[HSE06] V5RuGe2 (space group No. 115): density of states N(E) averaged over approximately EF ± 0.2 eV = 0.380 states/eV per atom
[r2SCAN+rVV10] AgSn (space group No. 11): density of states N(E) averaged over approximately EF ± 0.2 eV = 0.338 states/eV per atom, mean Fermi speed = 10.14 10⁵ m/s
[PBEsol] Zr2Ni2Si (space group Immm): density of states N(E) averaged over approximately EF ± 0.2 eV = 0.870 states/eV per atom, G_Hill = 55.46 GPa, isotropic Young's modulus in the Voigt–Reuss–Hill (VRH) scheme = 150.1 GPa, Drude plasma energy ħω_p averaged over directions = 3.982 eV, ρ × λ (directional average) = 10.83 10⁻¹⁶ Ω m², Poisson's ratio νH in the Hill approximation = 0.353
[r2SCAN] Ta2TiIr (space group No. 225): density of states N(E) averaged over approximately EF ± 0.2 eV = 0.649 states/eV per atom, mean Fermi speed = 4.131 10⁵ m/s
[HSE06] BaPtSb2 (space group P2/m): density of states N(E) averaged over approximately EF ± 0.2 eV = 0.113 states/eV per atom, G_Hill = 25.01 GPa, isotropic Young's modulus in the Voigt–Reuss–Hill (VRH) scheme = 63.85 GPa, Poisson's ratio νH in the Hill approximation = 0.277, polycrystalline longitudinal sound velocity = 3.158 km s⁻¹, isotropic aggregate VS = 1.755 km s⁻¹
[TM] Zn2Sc2Zr (space group I4/mmm), on the lattice of Mg2Sc2Zr: density of states N(E) averaged over approximately EF ± 0.2 eV = 0.979 states/eV per atom
[r2SCAN] Zr2MoAu (space group Fm-3m), +3% biaxial strain in the (001) plane, other dimensions held: density of states N(E) averaged over approximately EF ± 0.2 eV = 0.809 states/eV per atom, mean Fermi speed = 3.973 10⁵ m/s, energy difference ΔE with respect to the unstrained lattice = 33.72 meV/atom, direction-averaged in-plane stress σip (positive for tension) = 8.896 GPa
[LDA] PtZn2In (space group No. 119): density of states N(E) averaged over approximately EF ± 0.2 eV = 0.163 states/eV per atom, mean Fermi speed = 11.48 10⁵ m/s
[HSE06+D3(BJ)] TaSe2 (space group No. 166), under +1.12% shear between [1-100] and [11-20]: density of states N(E) averaged over approximately EF ± 0.2 eV = 0.412 states/eV per atom, mean Fermi speed = 6.532 10⁵ m/s, energy difference ΔE with respect to the unstrained lattice = 0.521 meV/atom, σ_shear = 0.732 GPa
[HSE06] ZnPd2Cu (space group No. 225), (110)-plane biaxial strain: +1.6%, cell clamped out of plane: density of states N(E) averaged over approximately EF ± 0.2 eV = 0.125 states/eV per atom, energy difference ΔE with respect to the unstrained lattice = 7.115 meV/atom, direction-averaged in-plane stress σip (positive for tension) = 4.942 GPa
[PBEsol] NbMn4Pb (space group No. 216): density of states N(E) averaged over approximately EF ± 0.2 eV = 1.201 states/eV per atom, electron spin polarization in an energy window around EF = 41.73 %, G_Hill = 62.86 GPa, isotropic Young's modulus in the Voigt–Reuss–Hill (VRH) scheme = 170.7 GPa, elastic stiffness coefficient c11 = 289.5 GPa, elastic stiffness coefficient c12 = 155.0 GPa
[optB88-vdW] Ti3Ir2CoAl3 (space group No. 189): density of states N(E) averaged over approximately EF ± 0.2 eV = 0.510 states/eV per atom, electron spin polarization in an energy window around EF = 16.20 %, highest spin moment of any atom = 0.389 μB
[LDA] Sc2AlHg (space group No. 225), lattice parameters set to Sc2AlIn values: density of states N(E) averaged over approximately EF ± 0.2 eV = 0.908 states/eV per atom, mean Fermi speed = 2.474 10⁵ m/s
[LDA] MgTiCu4 (space group F-43m), on the lattice of MgHfCu4: density of states N(E) averaged over approximately EF ± 0.2 eV = 0.578 states/eV per atom
[WC] Si3Al5 (space group No. 65) (remark: doubtful): density of states N(E) averaged over approximately EF ± 0.2 eV = 0.380 states/eV per atom
[HSE06] α-VIr (space group No. 65), -0.5% uniaxial deformation along [100]: density of states N(E) averaged over approximately EF ± 0.2 eV = 0.143 states/eV per atom, energy difference ΔE with respect to the unstrained lattice = 0.513 meV/atom, stress along the uniaxial loading direction (positive for tension) = -2.355 GPa
[WC] Mg2Sc6O (space group No. 225): density of states N(E) averaged over approximately EF ± 0.2 eV = 1.095 states/eV per atom
[HSE06] ScPdCoGa (space group F-43m) (remark: not the ground state): density of states N(E) averaged over approximately EF ± 0.2 eV = 0.290 states/eV per atom, electron spin polarization in an energy window around EF = 25.19 %, G_Hill = 57.04 GPa, isotropic Young's modulus in the Voigt–Reuss–Hill (VRH) scheme = 147.8 GPa, elastic stiffness coefficient c11 = 172.1 GPa, elastic stiffness coefficient c12 = 94.37 GPa
[GAM] HfPdAgAl (space group F-43m), at 20 GPa: density of states N(E) averaged over approximately EF ± 0.2 eV = 0.327 states/eV per atom, mean Fermi speed = 4.860 10⁵ m/s
[r2SCAN] BaFe2PAs (space group No. 107): density of states N(E) averaged over approximately EF ± 0.2 eV = 0.555 states/eV per atom
[WC] Bi3Sb2Se (space group No. 164): density of states N(E) averaged over approximately EF ± 0.2 eV = 0.642 states/eV per atom
[r2SCAN] CaMnRhP2 (space group No. 119): density of states N(E) averaged over approximately EF ± 0.2 eV = 0.370 states/eV per atom
[HSE06] Hf3VN4 (space group No. 187): density of states N(E) averaged over approximately EF ± 0.2 eV = 0.345 states/eV per atom
[SCAN] LaRu2Si2B (space group P4/mmm): density of states N(E) averaged over approximately EF ± 0.2 eV = 0.378 states/eV per atom